Calculated properties

According to B2GP-PLYP-D3(BJ)//ωB97X-D3(BJ), gaseous GeMeF2 (name: difluoro(methyl)germanium) (remark: not checked against measurements) has an IE_v of 9.43 eV, a first adiabatic ionization energy of 8.24 eV, a VEA of 1.77 eV, an adiabatic electron affinity of 2.45 eV and an anion vertical electron detachment energy (VEDE) of 2.92 eV. At the r2SCAN-D4//ωB97X-D3(BJ) level, gaseous CaCl2 (name: calcium dichloride) (remark: not checked against measurements) shows an IE_v of 10.03 eV, a first adiabatic ionization energy of 9.43 eV, a VEA of 0.86 eV, an adiabatic electron affinity of 1.09 eV and an anion vertical electron detachment energy (VEDE) of 1.29 eV. At the ωB97M-V//ωB97X-D3(BJ) level, gaseous Sn(O2CH) (name: (formato)tin) (remark: not checked against measurements) shows an IE_v of 6.97 eV, a first adiabatic ionization energy of 6.87 eV, an electron affinity (adiabatic, anion rearranged) of 0.92 eV and an anion VDE (rearranged anion structure) of 1.46 eV. At the CCSD(T)//ωB97X-D3(BJ) level, gaseous SiMe2(OH) (name: hydroxodimethylsilicon) (remark: not checked against measurements) shows an IE_v of 7.38 eV, a first adiabatic ionization energy of 6.19 eV, a VEA of 0.39 eV, an adiabatic electron affinity of 0.98 eV and an anion vertical electron detachment energy (VEDE) of 1.55 eV. According to PBE0-D3(BJ)//ωB97X-D3(BJ), gaseous MoOBr4 (name: tetrabromooxomolybdenum) (remark: not checked against measurements) has an IE_v of 9.62 eV, a first adiabatic ionization energy (cation relaxes to a rearranged structure) of 9.09 eV, a VEA of 4.19 eV, an adiabatic electron affinity of 4.40 eV and an anion vertical electron detachment energy (VEDE) of 4.48 eV. At the B2GP-PLYP-D3(BJ)//ωB97X-D3(BJ) level, gaseous ReF4 (name: rhenium tetrafluoride) (remark: not checked against measurements) shows an IE_v of 10.82 eV, a first adiabatic ionization energy of 9.74 eV and a VEA of 2.96 eV. At the B2GP-PLYP-D3(BJ)//ωB97X-D3(BJ) level, gaseous Zr(OiPr)4 (name: tetraisopropoxozirconium) (remark: not checked against measurements) shows an IE_v of 9.17 eV and a first adiabatic ionization energy of 8.64 eV. According to CCSD(T)//ωB97X-D3(BJ), gaseous IO (name: iodine monoxide) (remark: not checked against measurements) has an IE_v of 9.70 eV, a VEA of 2.30 eV, an adiabatic electron affinity of 2.37 eV and an anion vertical electron detachment energy (VEDE) of 2.39 eV. According to CCSD(T)//ωB97X-D3(BJ), gaseous SbH(NHMe)2 (name: hydridobis(methylamido)antimony) (remark: not checked against measurements) has an IE_v of 8.28 eV and a first adiabatic ionization energy of 7.80 eV. At the r2SCAN-D4//ωB97X-D3(BJ) level, gaseous Co(O2CH) (name: (formato)cobalt) (remark: not checked against measurements) shows an IE_v of 7.85 eV, a first adiabatic ionization energy of 7.63 eV, a VEA of 1.15 eV, an electron affinity (adiabatic, anion rearranged) of 1.37 eV and an anion VDE (rearranged anion structure) of 1.95 eV. At the B2GP-PLYP-D3(BJ)//ωB97X-D3(BJ) level, gaseous SnMeBr3 (name: tribromo(methyl)tin) (remark: not checked against measurements) shows an IE_v of 10.40 eV, a first adiabatic ionization energy of 9.80 eV, a VEA of 0.67 eV, an adiabatic electron affinity of 1.94 eV and an anion vertical electron detachment energy (VEDE) of 3.05 eV. At the PBE0-D3(BJ)//ωB97X-D3(BJ) level, gaseous TaOF (name: fluorooxotantalum) (remark: not checked against measurements) shows an IE_v of 8.26 eV, a first adiabatic ionization energy of 8.12 eV, a VEA of 1.43 eV and an adiabatic electron affinity of 1.59 eV. According to CCSD(T)//ωB97X-D3(BJ), gaseous Me-amd (name: the neutral radical of the N,N'-dimethylacetamidinato ligand) (remark: not checked against measurements) has an IE_v of 9.06 eV, a first adiabatic ionization energy (cation relaxes to a rearranged structure) of 8.24 eV, a VEA of 1.54 eV and an anion vertical electron detachment energy (VEDE) of 1.87 eV. At the B2GP-PLYP-D3(BJ)//ωB97X-D3(BJ) level, gaseous Ta(iPr)F4 (name: tetrafluoro(isopropyl)tantalum) (remark: not checked against measurements) shows an IE_v of 10.46 eV, a first adiabatic ionization energy of 8.99 eV, a VEA of 0.24 eV, an adiabatic electron affinity of 0.87 eV and an anion vertical electron detachment energy (VEDE) of 1.79 eV. According to ωB97M-V//ωB97X-D3(BJ), gaseous Zr(OMe) (name: methoxozirconium) (remark: not checked against measurements) has an IE_v of 6.05 eV, a first adiabatic ionization energy of 6.01 eV, a VEA of 0.20 eV, an adiabatic electron affinity of 0.33 eV and an anion vertical electron detachment energy (VEDE) of 0.44 eV. According to CCSD(T)//ωB97X-D3(BJ), gaseous AuMe(CO) (name: carbonyl(methyl)gold) (remark: not checked against measurements) has an IE_v of 9.64 eV, a first adiabatic ionization energy of 9.34 eV, an adiabatic electron affinity of 0.10 eV and an anion vertical electron detachment energy (VEDE) of 0.73 eV.